Simulation summary

We ran HSE06 on r2SCAN geometries on a Ga atom (bonded to 4 O; 2.32 Å from the defect) at an O vacancy holding two H (charge 0; as two H on metals; the missing O was bonded to 2 In and 2 Zn; nearest metals In at 2.0 Å, Zn at 2.0 Å, Zn at 2.2 Å, In at 2.7 Å and Ga at 3.3 Å) in amorphous InGaZnO4 (cooled at 3 K/ps) (remark: such values missed their lab check; a learned potential made the glass) and found that its ⁷¹Ga quadrupole coupling constant (C_Q) is -14.3 MHz.

We ran ωB97M-V without VV10//ωB97X-D3(BJ) on gaseous YCl3(NMe3) (name: trichloro(trimethylamine)yttrium) and found that its dipole moment is 5.82 D.

When an O atom (bonded to Ru; one of 2 alike) of intact adsorbed RuO4 on Si0.5Ge0.5(100)-(2×1):Cl with one Cl per dimer atom (coverage 0.82 per nm²) is calculated with r2SCAN+rVV10 (remark: one random arrangement of the alloy; at best metastable, as a reacted form is lower; a bond of the surface opens), the internuclear distance of the oxygen-ruthenium bond is 1.67 Å and the height along the surface normal, measured from the adsorbate-free slab's topmost heavy atom is 2.3 Å.

We ran LC-ωPBE-D3(BJ)/SMD//B3LYP-D4 with no outer waters on the aqueous conversion of [Cu(C7H6N2)(H2O)5]²⁺ (octahedral, doublet, ligand bound by 1 ring N, protonated at ring N) to [Cu(C7H6N2)(H2O)4]²⁺ (square pyramidal, doublet, ligand bound by 1 ring N, protonated at ring N) (balanced by liquid water; ligand, in any protonation state: benzimidazole) (remark: not checked against measurements) and found that its standard Gibbs energy change at 25 °C is -3.4 kJ mol⁻¹.